Simulation summary

F-43m CdTe(110) on P42/mnm MnF2(100) by r2SCAN+rVV10 → ideal work of separation 0.49 J/m2, shortest film–substrate distance 2.33 angstrom, interface dipole potential step ΔV -0.32 eV